Simulation summary

Formula	Case	Theory	Remark	Initial-state O 1s binding-energy shift (relative to its element's mean in the defect-free film) [eV]	Initial-state O 1s binding-energy shift (relative to the same atom without the defect) [eV]
low-density a-InGaZnO4 model with ρ = 4.75 g·cm⁻³	O atom (bonded to 2 Ga and 1 Zn; 3.09 Å from the defect) at interstitial H (charge -1; as H on metal; nearest metals In at 1.8 Å, Ga at 2.7 Å, Zn at 2.8 Å, Ga at 3.1 Å and In at 3.3 Å)	DFT (r2SCAN)	not checked against measurements; a learned potential made the glass; usually not the lowest form at this charge; without the cell's charged background, about 0.2 eV higher per unit of positive charge; with the core hole its sign may differ	0.25	-0.01